DFT results

HSE06 run on CaGa₂SiN₄ (I-42m, #121), under 3 GPa pressure finished: calculated band gap = 3.22 eV
HSE12 run on NaCl-type cadmium(II) selenide finished: calculated band gap = 0.61 eV; vs measured: CdSe (P63mc): band gap = 1.7 eV (bulk)
mTASK run on ruthenium aluminum silicide Ru₂AlSi (Fm-3m, #225), +1% [110] uniaxial strain, lateral dimensions fixed finished: density of states within about 0.2 eV of the Fermi level = 0.364 states/eV per atom, mean Fermi velocity = 7.182 10⁵ m/s
r²SCAN run on CdMgZnSSe₂ (Cc, #9), +0.75% strain applied along the [010] axis finished: lowest optical phonon at the zone centre (negative if imaginary) = 48.40 cm⁻¹, mean electronic relative permittivity = 5.302, long-wavelength refractive index (mean over directions) = 2.303
mBEEF run on CdIn4P4Se (R3m) finished: mean electron mass = 0.08 m_e
r²SCAN run on intermetallic LiRh₂Ga (Fm-3m, #225), fixed LiRh₂Al cell (remark: without LO-TO splitting) finished: top optical phonon = 449 cm-1
HISS run on ordered Ba₀.₂₅Sr₀.₇₅Si₀.₂₅Ge₀.₇₅ (Pmm2, #25) finished: calculated band gap = 0.00 eV
HSE06 run on ZrNbSiC (P63mc) finished: energy of formation = -0.77 eV/atom
HSE06 run on ordered Rb₀.₅Li₀.₅Cl (P4/nmm, #129) finished: calculated band gap = 6.15 eV
HSE06 run on La3Ga2 (I4/mmm), on the lattice of La3Cd2 finished: density of states within about 0.2 eV of the Fermi level = 0.810 states/eV per atom
r²SCAN run on praseodymium indium selenide PrInSe₂ (Amm2, #38) finished: energy of formation = -1.62 eV/atom
PBEsol run on barium lanthanum hafnium oxide BaLa₂HfO₆ (R3, #146) (remark: without LO-TO splitting) finished: top optical phonon = 603 cm-1
r²SCAN run on rubidium potassium mercury phosphide Rb₂K₂HgP₂ (R-3m, #166) finished: volume = 38.1 Å³/atom
PET-MAD-S 1.6+D3(BJ) (machine-learned potential) run on GaAl2P3 (I-4m2), +2% biaxial strain in the (001) plane finished: energy relative to the unstrained cell = 6.090 meV/atom, mean in-plane stress, positive in tension = 2.367 GPa
r2SCAN+D3(BJ)-ATM run on intermetallic WPd₃ (I4/mmm, #139), under 5 GPa pressure finished: volume = 14.4 Å³/atom
MACE-MPA-0 (machine-learned potential) run on rubidium zinc arsenide RbZnAs (P-6m2, #187) (remark: without LO-TO splitting) finished: top optical phonon = 201 cm-1
PBEsol run on InAl3N3As (R3m), +0.75% biaxial strain in the (0001) plane finished: density of states within about 0.2 eV of the Fermi level = 0.148 states/eV per atom, energy relative to the unstrained cell = 0.970 meV/atom, mean in-plane stress, positive in tension = 1.276 GPa
PBEsol run on sodium silver thallium bromide Na₂AgTlBr₆ (R3, #146) finished: volume = 28.9 Å³/atom
PBEsol run on As2Te2Se (Immm) finished: lowest optical phonon at the zone centre (negative if imaginary) = -61.64 cm⁻¹
r²SCAN run on ordered CdS₀.₅Se₀.₅ (Pmm2, #25) finished: calculated smallest direct gap = 1.221 eV
r²SCAN run on intermetallic ScNbCo₄ (F-43m, #216), under biaxial strain of -1% in the (110) plane finished: volume = 12.5 Å³/atom
r²SCAN run on BaSeCl (Immm, #71) finished: lowest optical phonon at the zone centre (negative if imaginary) = 45.99 cm⁻¹, mean electronic relative permittivity = 3.579, long-wavelength refractive index (mean over directions) = 1.892
rVV10 run on lanthanum sulfobromide (LaSBr) (P4/nmm, #129) finished: energy of formation = -2.35 eV/atom
B1WC run on ordered AlP₀.₅Sb₀.₅ (R3m, #160) finished: calculated band gap = 1.15 eV
PBEsol run on ordered Hf₀.₂₅Zr₀.₇₅O₂ (P1, #1) finished: transverse speed of sound in a polycrystal = 3.670 km/s, elastic Debye temperature = 538.4 K
PBEsol run on Mg2HgZnTe2S2 (Fmm2) (remark: doubtful) finished: static permittivity = 12.1
HSE03 run on LaZnPO (R-3m, #166), -4.5% [11-20] uniaxial strain, lateral dimensions fixed (remark: without LO-TO splitting) finished: top optical phonon = 425 cm-1
HSE06 run on NaAgGa₂S₂Te₂ (C2, #5) finished: mean electron mass = 0.18 m_e
mBJ run on mercury lead selenide HgPbSe₂ (Cm, #8), under 4 GPa pressure finished: calculated band gap = 1.04 eV
r²SCAN run on gadolinium zirconium oxide Gd₃ZrO (P-4m2, #115), -1.5% strain applied along the [001] axis finished: net moment = 0.00 μB/atom
vdW-DF-cx run on AlBAsSb (Pmm2, #25) finished: calculated band gap = 0.00 eV
MACE-MPA-0 (machine-learned potential) run on intermetallic Ti₃RuPd₄ (P4/mmm, #123) finished: energy of formation = -0.64 eV/atom